Calculated properties

According to r2SCAN, monoclinic Ge2O7Y2 (C2/m) has an ion-clamped dielectric constant of 3.27, an ionic dielectric constant ε_ion of 11.3, an optical refractive index of 1.81, a birefringence of 0.046, a reflectivity below the band gap of 0.083 and an electronic polarisability of 16.0 Å³ per formula unit. As measured, Ge2O7Y2 (P41212) has a refractive index of 1.84. At the r²SCAN + SOC level, p-type carriers in monoclinic B2F8Sn (C2/m) shows a (PF/τ)_max (300 K) of 14 ×10¹⁰ W/(m K² s), a (PF/τ)_max (600 K) of 25 ×10¹⁰ W/(m K² s) and a (PF/τ)_max (900 K) of 31 ×10¹⁰ W/(m K² s). At the PBEsol + SOC level, 1T-PtTe2 shows an electrical resistivity along the a axis at 300 K of 20 μΩ-cm and a ρ (I ∥ c) at 300 K of 24 μΩ-cm. At the r²SCAN+U level, tetragonal FeO20Ru4Sr10 (I4/m) shows a lattice vibrational free energy at 50 K of 53 meV atom⁻¹, a lattice vibrational free energy at 100 K of 51 meV atom⁻¹, a lattice vibrational free energy at 200 K of 39 meV atom⁻¹, a lattice vibrational free energy at 298 K of 18 meV atom⁻¹, a lattice vibrational free energy at 600 K of -84 meV atom⁻¹ and a lattice vibrational free energy at 1000 K of -277 meV atom⁻¹.